Simulation summary

crystal & case & method & remark & smallest-magnitude principal value of the ⁹³Nb hyperfine tensor [MHz] & ⁹³Nb principal hyperfine coupling constant of intermediate magnitude [MHz] & ⁹³Nb HFC principal value (largest in magnitude) [MHz] & core-polarization contribution to the ⁹³Nb isotropic hyperfine coupling constant [MHz] \\
\hline
monoclinic HfO2 & (O(i) + Nb(Hf)) complex, charge 0, spin 1/2, about C1 symmetry, nucleus: Nb with 7 O at 1.93 to 2.33 Å, part of the defect, 3.66 Å from the atom with the most spin & HSE06 hybrid DFT & transition-metal guests' couplings missed their lab check; this charge is never the stable one & 0.09 & -0.53 & 0.84 & 0.06 \\